[r2SCAN ΔSCF on r2SCAN+rVV10 geometries] uncovered (111) face of iridium, C atom (bonded to H and 2 C, and to Ir of the surface; one of 3 alike) of intact adsorbed pyridine, coverage 0.98 × 10¹⁴ cm⁻² (remark: not checked against measurements): core-level C 1s binding-energy shift (relative to C bonded to H and 2 C in gaseous pyridine, a mean over 3 such atoms, after adding the adsorbate-free surface's work function) = -1.02 eV, initial-state part of the C 1s shift (relative to C bonded to H and 2 C in gaseous pyridine, a mean over 3 such atoms, after adding the adsorbate-free surface's work function) = 1.94 eV, final-state (screening) part of the C 1s shift (relative to C bonded to H and 2 C in gaseous pyridine, a mean over 3 such atoms, after adding the adsorbate-free surface's work function) = -2.96 eV
[rev-vdW-DF2] CH3CH2I* → CH3CHI* + H* on ethylbenzene-precovered Ru(0001) (1.3 molecules/nm²), 1.59 nm² cell, PhEt: ethylbenzene (remark: this method missed its lab check on clean surfaces' barriers; any barrier to entering the layer is left out; further bonds break past the saddle; the top lies below the separated reactants or products): apparent activation energy relative to the gas-phase reactant = -0.29 eV
[r2SCAN+rVV10] 2-atom Zn cluster on the β-Si3N4(10-10) surface terminated by 4.5 NH2 and 4.5 NH per nm², adsorption only, no surface reaction (remark: this method missed its lab check): heaped or upright minus flat-lying energy difference = 0.16 eV
[rev-vdW-DF2] α-cristobalite SiO2(101) with 4.9 single silanols per nm², band of the rock of CH3 bonded to O (4 modes per cell) at the reacting site after the step O-Hf(OMe)3* → O-HfH(OMe)2* + H2C=O (earlier: Hf(OMe)4 monomer binds at O-H and loses OMe as MeOH), 1.6 nm² cell (remark: such values missed their lab check in r2SCAN+rVV10; the product may have lower forms): intensity-weighted mean harmonic frequency = 1139 1/cm
[rev-vdW-DF2] reaction Co(Me-amd)2(g) + 5/4 SiH4(g) → Co(s) + 5/4 [CH3][N]1[SiH]2[N]([CH3])[C]12[CH3](g) + 3/2 CH2NH(g) + 3/2 CH4(g), Me-amd: N,N'-dimethylacetamidinate (remark: this method missed its lab check, putting depositions too far uphill): reaction energy from total electronic energies = -0.32 eV, reaction Gibbs energy at 200 °C with all gaseous species at partial pressures of 1 bar = -1.68 eV, reaction Gibbs energy at 300 °C with all gaseous species at partial pressures of 1 bar = -1.97 eV, reaction Gibbs energy at 400 °C with all gaseous species at partial pressures of 1 bar = -2.27 eV
[r2SCAN+rVV10 with HSE06 band edges] Al4Sb3As in P-43m, Cl atom occupying a Sb lattice site, alloy with ordered site occupancies: most positive thermodynamically stable charge state = 2 e, lowest stable defect charge state = 0.00 e
[LAK with a full core hole on r2SCAN geometries] non-crystalline In-Zn oxide of metal composition In:Zn = 1:2, O atom (neighbours Zn at 1.96 Å (which has 4 O), Zn at 1.97 Å (4 O), Zn at 2.07 Å (4 O), In at 2.21 Å (6 O)), pristine, quenched model 5, 1 eV broadening, energies calibrated against the measured ZnO peak (remark: such values missed their lab check; a learned potential made the glass): E_onset (O K-edge, σ = 0.25 Mb) = 531.98 eV, spectral centroid E_c of the oxygen K-edge absorption in the range 528 to 548 eV = 538.33 eV, energy position of peak 1 of 4 in the O K-edge X-ray absorption near-edge structure = 533.9 eV, energy of the 2nd of 4 maxima in the oxygen K-edge X-ray absorption spectrum = 535.2 eV, photon energy at the 3rd of 4 O K-edge absorption maxima = 543.2 eV, location of the 4th of 4 maxima in the O K-edge absorption cross-section = 547.2 eV
[RPBE//rev-vdW-DF2] decomposition Zn(C2H5)2* → Zn(C2H5)* + C2H5* at 2.3 (Cp) nm⁻² precoverage on Mo(110), supercell area of 1.75 nm² (remark: no saddle was found on the path; the reactant is unbound in this method, so this means little): forward barrier on the proposed reaction coordinate, measured from the adsorbed reactant = 0.18 eV
[transition-state theory with Eckart tunneling on ωB97M-V//ωB97X-D3(BJ)] the gas-phase abstraction Al(N(CH3)2)3 + NH2 → Al(CH3NCH2)(N(CH3)2)2 + NH3 (remark: in ωB97M-V at 300 °C it's limited by collisions, so only an upper bound; overstated, as the saddle lies below the reactants): log10 of the high-pressure-limit rate constant (cm³ molecule⁻¹ s⁻¹) at 100 °C = -9.2, log10 of the high-pressure-limit rate constant (cm³ molecule⁻¹ s⁻¹) at 200 °C = -9.2, log10 of the high-pressure-limit rate constant (cm³ molecule⁻¹ s⁻¹) at 300 °C = -9.1, log10 of the high-pressure-limit rate constant (cm³ molecule⁻¹ s⁻¹) at 400 °C = -9.1
[DFT-PBEsol] N diffusion along the coincidence interface of Mo(110) with N-terminated TiN(111), surface cell ratio 14:13, misorientation 0.8°, ε1 = 0.2% and ε2 = -2.7% in TiN (remark: the same calculation in r2SCAN missed its lab check; an idealized interface): E_m(N_i) along [-111] = 2.12 eV, E_m(N_i) along [1-12] = 2.12 eV
[r2SCAN on r2SCAN+rVV10 geometries] free-standing Al2O3(001) (θ parent phase, C2/m, thickness of 6 cation layers), planes indexed in a 11.8 × 2.9 × 5.6 Å lattice, (2×1) surface mesh, loading of 1 NH3/34 Å² on each face (remark: not checked against measurements): E_ads per NH3 on the clean slab (negative if exothermic) = -1.800 eV
[PBEsol on HSE06 geometries] monoclinic zirconia, Ir atom occupying a Zr lattice site, charge +1, spin 1, about C1 symmetry, nucleus: O with 1 Ir at 1.98 Å and 2 Zr at 2.20 to 2.22 Å, 1.98 Å from the atom with the most spin (remark: the ground state is unsure): ¹⁷O A_iso = -2.83 MHz, anisotropic ¹⁷O hyperfine coupling constant b (A∥ = a + 2b) = -9.73 MHz, ¹⁷O quadrupole coupling constant = -5.95 MHz, net unpaired spin inside the atomic Voronoi polyhedron = 0.127 electrons
[r2SCAN+rVV10//rev-vdW-DF2] reaction Al(CH3CH(CH2)CH3)(iPr-amd)* → Al(iPr-amd)* + CH3CH(CH2)CH3* on Al-terminated NiAl(100), iPr-amd: N,N'-diisopropylacetamidinate (remark: this method puts whole depositions too far uphill): ΔE_rxn (species adsorbed separately) = -0.07 eV
[HSE06 on r2SCAN geometries] non-crystalline In–Ga–Zn oxide with [In]:[Ga]:[Zn] = 1:3:2, In atom (bonded to 6 O at 2.12 to 2.24 Å), undefected host, quenched structure no. 6 (remark: such values missed their lab check, which had only other elements; a learned potential made the glass): C_Q(¹¹⁵In) = 143 MHz
[r2SCAN on HSE06 geometries] wurtzite aluminum nitride, pair made of a Zr atom occupying an Al lattice site and a Ti atom occupying an Al lattice site, charge -1, spin 1/2, about Cs symmetry, nucleus: N with 2 Al at 1.80 Å, 1 Ti at 2.05 Å and 1 Zr at 2.09 Å, 2.09 Å from the atom with the most spin (remark: the ground state is unsure; in a test radical the isotropic part was over 25% off the all-electron value): ¹⁴N isotropic hyperfine coupling constant = 0.03 MHz, ¹⁴N anisotropic hyperfine constant b (A∥ = a + 2b) = 1.33 MHz
[r2SCAN+rVV10] ZrO2:Ba,Nb (6.25 and 12.5 cat%, respectively) in the monoclinic P21/c phase, unstressed, disorder represented by a single Zr26Nb4Ba2O64 quasirandom cell (remark: not checked against measurements): mean optical dielectric constant = 5.06